Task: estimate the r2SCAN+rVV10 with HSE06 band edges result for BiOI(001) [P4/nmm] on top of LaOBr(001) [P4/nmm].
Answer: valence offset (film less substrate) 0.475 eV and conduction offset (film less substrate) -2.54 eV

Q: What does r2SCAN+rVV10 with HSE06 band edges give for P-4m2 AlInP2(001) [zincblende (100)] on Pa-3 RuS2(100)?
A: The valence offset (film less substrate) is 0.509 eV and the conduction offset (film less substrate) is 0.947 eV.

Q: What does r2SCAN+rVV10 give for MoSi₂(110) [I4/mmm] on B₆O(0001) [R3̄m], lattice match 3 (remark: this method failed a lab check: work of separation)?
A: The work of separation is 3.20 J/m².

Task: estimate the r2SCAN+rVV10 result for YSi(010) [Cmcm] on TiSi(001) [Pnma].
Answer: work of separation 1.82 J/m², shortest distance across 2.67 Å and contact potential -1.47 eV

Task: estimate the r2SCAN+rVV10 with HSE06 band edges result for Fm-3m KF(100) on I4/mmm Na4OI2(001).
Answer: valence offset (film less substrate) -3.63 eV and conduction offset (film less substrate) 1.05 eV

Task: estimate the r2SCAN+rVV10 result for SrSn(010) [Cmcm] on Be(0001) [P6₃/mmc].
Answer: work of separation 1.34 J/m², shortest distance across 2.91 Å and contact potential -3.33 eV

Q: What does r2SCAN+rVV10 give for MgBr₂(0001) [P3̄m1] on PbTiO₃(100) [P4mm]?
A: The work of separation is 0.274 J/m², the shortest distance across is 3.12 Å and the interface dipole is -0.306 eV.

Task: estimate the r2SCAN+rVV10 result for Mo₂N(001) [I4₁/amd] on BN(0001) [P6₃/mmc] (remark: this method failed a lab check: work of separation).
Answer: work of separation 0.709 J/m²

Task: estimate the r2SCAN+rVV10 result for Pb(100) [Fm3̄m] on ZnS(100) [F4̄3m] (remark: this method failed a lab check: work of separation).
Answer: work of separation 0.532 J/m²

Task: estimate the r2SCAN+rVV10 with HSE06 band edges result for an Y₃Ge₄(001) [Cmcm] contact to MgO(100) [Fm3̄m] (remark: this method failed a lab check: a barrier's change between two metals on one substrate).
Answer: electron barrier 2.28 eV and hole barrier 4.41 eV

Q: What does r2SCAN meta-GGA give for amorphous Al0.5P0.5O1.22N0.52 on 4H-SiC (remark: a learned potential made the glass)?
A: The insulator density is 2.44 g/cm³ and the insulator's optical permittivity is 2.58.

Task: estimate the HSE06 with spin–orbit coupling result for a Si/GeSn (6.25% Sn) heterostructure, (110) orientation, at the in-plane lattice constant of Si₀.₈₃₇₅Ge₀.₁₆₂₅ (remark: a layer has next to no gap).
Answer: electron barrier from the first layer into the second 0.0703 eV, hole barrier from the first layer into the second -1.13 eV, calculated first layer's gap 1.08 eV and calculated second layer's gap 0.0207 eV

Task: estimate the r2SCAN+rVV10 with HSE06 band edges result for Fm-3m NaI(100) on P-3m1 CaMg2As2(0001).
Answer: valence offset (film less substrate) -2.60 eV and conduction offset (film less substrate) 0.0272 eV

Q: What does r2SCAN+rVV10 give for LiI(100) [Fm3̄m] on SrS₂(001) [I4/mcm]?
A: The work of separation is 0.371 J/m², the shortest distance across is 2.61 Å and the interface dipole is 0.132 eV.

Q: What does r2SCAN+rVV10 with HSE06 band edges give for a MoSe₂/WS₂ heterobilayer (remark: this method failed a lab check: barrier for holes)?
A: The hole barrier from the lower sheet into the upper is -0.224 eV.

Task: estimate the r2SCAN+rVV10 with HSE06 band edges result for Fm-3m Li2O(111) on R-3m Cs2O(0001).
Answer: valence offset (film less substrate) -2.53 eV and conduction offset (film less substrate) 1.87 eV

Q: What does r2SCAN+rVV10 give for P63/mmc Ti(10-10) on Fm-3m SrS(100) (remark: this method failed a lab check: work of separation)?
A: The work of separation is 1.22 J/m².

Task: estimate the r2SCAN meta-GGA result for CaCo2O4 (P21/m).
Answer: density 4.94 g/cm³, energy above competing phases -37 meV/atom and cohesive energy 5.19 eV/atom

Task: estimate the r2SCAN meta-GGA result for eta-carbide-type Ti₄Ni₂O.
Answer: largest atomic moment 0.46 μB, magnetisation 0.40 T, size of the spin polarisation at Fermi level 43 % and lead of parallel spins over the best other order 7 meV per magnetic atom

Q: What does r2SCAN with hybrid band edges give for amorphous BaTiO3 on GaN (remark: a learned potential made the glass; this method failed a lab check: barrier for electrons)?
A: The electron barrier is 1.90 eV.

Q: What does r2SCAN+rVV10 give for P63mc ZnO(11-20) on Pca21 ZrO2(210)?
A: The work of separation is 1.50 J/m², the shortest distance across is 1.96 Å and the interface dipole is 0.279 eV.

Q: What does r2SCAN+rVV10 give for TaS₂(0001) [P6₃/mmc] on Y₃Ge₅(001) [Fdd2]?
A: The work of separation is 0.847 J/m², the shortest distance across is 2.31 Å and the contact potential is 1.75 eV.

Task: estimate the r2SCAN+rVV10 result for Cr₃N₂ (R3̄c).
Answer: calculated band gap 0.00 eV

Task: estimate the r2SCAN meta-GGA result for Ta₂Ge (I4/mcm).
Answer: volume 16.7 Å³ per atom